reaction WO2Cl2(g) + H2O(g) → W(s) + 3/2 O2(g) + 2 HCl(g); ωB97M-V with measured sublimation enthalpies (remark: this method missed its lab check); enthalpy change of the reaction at 298 K 7.19 eV
reaction ScCp2Cl(g) + SiCl4(g) + 5/2 H2(g) → ScSi(s) + 5 C2H2(g) + 5 HCl(g); ωB97M(2) with measured sublimation enthalpies and rev-vdW-DF2's formation energy of the solid (remark: the same calculation in ωB97M-V missed its lab check); enthalpy change of the reaction at 298 K 15.06 eV
reaction Pt(acac)2(g) + 2 Al(CH3)3(g) → Pt(s) + 2 Al(acac)(CH3)2(g) + 1/2 C2H4(g) + CH4(g), acac: acetylacetonate; CCSD(T) with measured sublimation enthalpies; enthalpy change of the reaction at 298 K -6.14 eV
reaction TaH3Cp2(g) + 4 SiH3Cl(g) → TaSi2(s) + 2 CpH(g) + 2 SiH2Cl2(g) + 9/2 H2(g); ωB97M(2) with measured sublimation enthalpies and rev-vdW-DF2's formation energy of the solid (remark: the same calculation in ωB97M-V missed its lab check); enthalpy change of the reaction at 298 K -0.19 eV
reaction Ru(C6H6)(chd)(g) + 6 NH3(g) → Ru(s) + C6H6(g) + 6 HCN(g) + 10 H2(g), chd: 1,3-cyclohexadiene; CCSD(T) with measured sublimation enthalpies; enthalpy change of the reaction at 298 K 9.31 eV
the reaction Ir(C2H4)2Cp(g) + 11/8 O2(g) → Ir(s) + 3/4 CpH(g) + 2 C2H4(g) + 5/4 CO2(g) + 1/4 H2O(g); ωB97M(2) with measured sublimation enthalpies (remark: the same calculation in ωB97M-V missed its lab check); enthalpy change of the reaction at 298 K -5.08 eV
reaction 1/3 AlH3(N(CH3)3)(g) + 1/3 [CuI]3(g) → Cu(s) + 1/3 AlI3(g) + 1/3 N(CH3)3(g) + 1/2 H2(g); CCSD(T) with measured sublimation enthalpies; enthalpy change of the reaction at 298 K -0.42 eV
reaction Ni(acac)2(g) → Ni(s) + 5/2 C2H4(g) + 4 CO(g) + CH4(g), acac: acetylacetonate; ωB97M(2) with measured sublimation enthalpies (remark: the same calculation in ωB97M-V missed its lab check); enthalpy change of the reaction at 298 K 4.17 eV
the reaction 3 Ni(CH2CHCH2)2(g) + AlCl3(g) + 9/2 H2(g) → Ni3Al(s) + 6 CH3CHCH2(g) + 3 HCl(g); ωB97M-V with measured sublimation enthalpies and rev-vdW-DF2's formation energy of the solid (remark: this method missed its lab check); enthalpy change of the reaction at 298 K -5.49 eV
reaction MoI4 (gas) + 10/3 SiH3CH3 (gas) → MoSi2 (solid) + 4/3 SiI3CH3 (gas) + 4 H2 (gas) + 2 CH4 (gas); ωB97M-V with measured sublimation enthalpies and rev-vdW-DF2's formation energy of the solid (remark: this method missed its lab check); enthalpy change of the reaction at 298 K -5.24 eV
the reaction 5 MoO2Cl2(g) + 18 SiH3N(CH3)2(g) → Mo5Si3(s) + 18 HN(CH3)2(g) + 5 SiCl2(g) + 10 SiO(g) + 18 H2(g); ωB97M-V with measured sublimation enthalpies and rev-vdW-DF2's formation energy of the solid (remark: this method missed its lab check); enthalpy change of the reaction at 298 K 8.63 eV
reaction 5 Ni(tmeda)Cl2(g) + 13/2 [Al(N(CH3)2)3]2(g) → Ni5Al3(s) + 10 Al(N(CH3)2)2Cl(g) + 5 tmeda(g) + 19 CH3NCH2(g) + 19/2 H2(g), tmeda: tetramethylethylenediamine; ωB97M-V with measured sublimation enthalpies and rev-vdW-DF2's formation energy of the solid (remark: this method missed its lab check); enthalpy change of the reaction at 298 K 30.17 eV